Simulation summary

* Si0.5Ge0.5(100)-(2×1), with one H on each dimer atom, AsH3 adsorbed, 1.22 nm² cell, gas at 10 Pa: transition-state theory on ωB97M-V//r2SCAN+rVV10 (remark: not checked against measurements; one random arrangement of the alloy) log10 of the equilibrium fractional coverage by the intact molecule at 250 °C, ignoring reactions -8.1
* single Ag impurity on a lattice site in the uppermost plane of the stepped (10-15) surface of Ru: rev-vdW-DF2 (remark: this method missed its lab check on pure metals) energy to replace one ruthenium atom with silver using the elemental solids as reservoirs -0.34 eV, ΔE_seg (this site minus the equivalent site at 3.9 Å depth) -2.02 eV
* hydroxylated monoclinic ZrO2(-111), with 4.5 bridging OH per nm², reaction O-H* + MoO2Cl2 → O-MoO2Cl* + HCl at a full inhibitor layer of acetylacetone (enol) (bound by Hacac + OH* → C5H7O2* + H2O; 3.0 per nm²), 1.33 nm² cell, gas at 10 Pa: transition-state theory on r2SCAN+rVV10 (remark: not checked against measurements; with estimated vibrations) Arrhenius E_a of the reaction from the adsorbed state at 400 °C 1.15 eV, log10(ν / s⁻¹) of the reaction out of the adsorbed state at 400 °C 13.2, lg(k/s⁻¹) for the reaction starting from the adsorbed state, 400 °C 4.6, log10 of the backward rate constant (s⁻¹) at 400 °C 5.6, k_B T² d ln k_des/dT for the gaseous product at 400 °C 0.48 eV, log10 of the attempt frequency for desorption of the volatile product in s⁻¹ at 400 °C 15.2
* HCN adsorbed on Si-terminated C54-TiSi2(111): rev-vdW-DF2 ΔZPE of adsorption 0.08 eV, adsorbate net charge from Bader charge analysis -2.15 e, change in work function due to adsorption of one adsorbate per 1.36 nm² -0.11 eV, largest harmonic frequency of the adsorbed species 3005 1/cm
* Si (silicon) [Fd-3m], Ga_Si at a Lomer edge dislocation, Burgers vector 1/2⟨110⟩, line along ⟨110⟩, glide plane (001), core structure: 5/7 ring, one defect per 15.4 Å of line: r2SCAN (remark: this method missed its lab check; the crystal between the cell's cores is strongly sheared) E_b to the dislocation (E_b > 0 attractive), E_F − E_VBM = 0.21 eV 0.76 eV, E_b to the dislocation (E_b > 0 attractive), E_F − E_VBM = 0.54 eV 0.76 eV
* Ca/Hf co-substituted wurtzite AlN with cation-site fractions of 16.7% Ca and 16.7% Hf, stress-free, single Al32Ca8Hf8N48 special quasirandom structure, collective polarization reversal through the hexagonal-BN-like intermediate: LDA (remark: not checked against measurements) switching barrier E_b 116.7 meV per formula unit, energy difference between the reversed and initial states at fixed dopant positions -16.2 meV per formula unit, P_sp (half the switching charge along c) 112.1 μC/cm²
* GaN [P63mc], inversion domain boundary of the type IDB* on (10-10), repeated every 30 Å: r2SCAN (remark: not checked against measurements; a shift away from the gap comes only from the repetition) theoretical bandgap narrowing 0.001 eV, valence band maximum relative to that of the perfect crystal 0.014 eV, CBM shift relative to the perfect crystal 0.013 eV
* Cu(100) slab, initially bare, with H surface coverage of 3.9 atoms per square nanometre, surface area of 1.01 nm² per cell: RPBE//r2SCAN+rVV10 (remark: r2SCAN+rVV10 missed its lab check on level shifts) WF 4.35 eV, modification-induced work function change, ΔΦ 0.01 eV
* the gas-phase dissociative ionization e⁻ + C2F3Br → CF2CBr + F⁺ + 2 e⁻, parent molecule: bromotrifluoroethylene: PBE0-D3(BJ)//ωB97X-D3(BJ) thermochemical reaction threshold ΔE(0 K) 22.34 eV
* isolated neutral K–Ba atom pair, lowest electronic state found, relative to the separated-atom limit: scalar-relativistic Hartree-Fock (remark: not checked against measurements) interaction energy at a separation of 3.25 Å 0.859 eV, interaction energy at a separation of 3.5 Å 0.578 eV, interaction energy at a separation of 3.75 Å 0.410 eV
* amorphous InGaZnO_x (In/Ga/Zn molar ratio 3/1/1), Zn atom (bonded to 4 O; 3.85 Å from the defect) at interstitial H (charge -1; as H on metal; nearest metals In at 1.9 Å, In at 1.9 Å, Ga at 2.7 Å, Zn at 3.0 Å and Zn at 3.0 Å): LAK on r2SCAN geometries (remark: such values missed their lab check; a learned potential made the glass; usually not the lowest form at this charge; includes a lasting rearrangement of the glass; the sign means little, as η is near 1) zinc-67 quadrupolar coupling C_Q 26.1 MHz
* gaseous CHBr, name: bromomethylene: PBE0-D3(BJ)//ωB97X-D3(BJ) (remark: a ground state's spin is unsure) electronic energy difference (triplet minus singlet) -0.05 eV
* clean a-InGaZnO4 slab, C atom (bonded to 3 H and C; 0.9 Å above the adsorbate-free surface's top heavy atom) of intact adsorbed Si(OEt)4, coverage 0.86 × 10¹⁴ cm⁻²: r2SCAN on r2SCAN+rVV10 geometries (remark: one small patch, and a learned potential made the glass; at best metastable, as a reacted form is lower) Bader charge on C in the ground state -0.02 e, QTAIM charge of C in the presence of the core hole, including the hole's charge -1.14 e, ΔN_Bader of the adsorbate (core-hole state minus ground state, overestimates charge transfer) 0.11
* initially bare α-Al2O3(0001), after adsorbing 15.3 HF per nm², 1.37 nm² cell: r2SCAN+rVV10 (remark: a rebuilt layer, which a real surface needn't reach; from a provisional projection) ICOHP_avg,before of retained Al–O back bonds for surface Al that ends up bonded to 3 added F -6.94 eV, post-modification mean ICOHP of surviving back bonds to O at surface Al bonded to 3 added F -5.28 eV
* dissociative attachment process e + InCl2(NiPr2) → Cl⁻ + InCl(NiPr2) in the gas phase: PBE0-D3(BJ)//ωB97X-D3(BJ) (remark: not checked against measurements) thermochemical reaction threshold ΔE(0 K) 0.17 eV
* CsCl-type RuAl Σ3 (112)[1-10] symmetric tilt boundary with Mn replacing Ru, segregant areal density 1.15 nm^-2: r2SCAN + Landauer transport (remark: this method missed its lab check on pure metals' clean boundaries; what a magnetic solute adds depends strongly on the functional; may not be converged) specific resistance for spin-up electrons 1.63 fΩ m², spin-down specific resistance 1.70 fΩ m²